Computed values

Compound & Case & Functional & Remark & Increase in resistance-area product over the clean boundary [fΩ m²] & RA [fΩ m²] & Average reflection probability R [%] & Area-normalised Landauer conductance, G/A [×10¹⁵ S/m²] \\
\hline
S at the asymmetric 52.2° grain boundary (3 -4 0)/(2 -11 10) (Σ75) in fcc Cu & lowest arrangement found, 2.09 solute atoms per nm² & PBEsol + Landauer transport & the same calculation in r2SCAN missed its lab check on pure metals' clean boundaries; the solute changed the boundary's structure & 0.21 & 0.405 & 32.1 & 0.7934 \\
F at the Σ5 (210)[001] symmetric tilt grain boundary in fcc Rh & interstitial, 1.24 solute atoms per nm² & r2SCAN + Landauer transport & this method missed its lab check on pure metals' clean boundaries; may not be converged & 0.037 & 0.347 & 44.9 & 1.296 \\
N at the Σ3 (111)[1-10] symmetric tilt grain boundary in bcc Mo & interstitial, 5.82 solute atoms per nm² & LAK + Landauer transport & the same calculation in r2SCAN missed its lab check on pure metals' clean boundaries & 0.432 & 1.24 & 59.0 & 0.4768 \\
Ni substituting for Al at the Σ3 (112)[1-10] symmetric tilt grain boundary in CsCl-type RuAl & 4.59 solutes per nm² of boundary & LAK + Landauer transport & the same calculation in r2SCAN missed its lab check on pure metals' clean boundaries; a lower, rearranged form isn't counted; the solute changed the boundary's structure; may not be converged & 0.742 & 1.44 & 66.3 & 0.4605 \\
N at the (20-21)[1-210] symmetric tilt grain boundary in hcp Ru & interstitial, 4.18 solute atoms per nm² & LAK + Landauer transport & the same calculation in r2SCAN missed its lab check on pure metals' clean boundaries; may not be converged & 0.074 & 0.540 & 44.8 & 0.8294 \\
Cu substituting for Al at the Σ3 (111)[1-10] symmetric tilt grain boundary in CsCl-type NiAl & 3.52 solutes per nm² of boundary & r2SCAN + Landauer transport & this method missed its lab check on pure metals' clean boundaries; the solute hardly binds there; the solute's site lies off the boundary plane; may not be converged & 0.196 & 0.896 & 49.2 & 0.5493 \\